cubic Y₄Ru₃Pt₉ (Pm-3m), boron interstitial by r²SCAN => E_bind (single B interstitial) 3.09 eV, relaxation volume Ω_rel of an interstitial boron atom 3.2 Å³, change in total magnetization of the cell upon insertion of one B atom 3.12 μB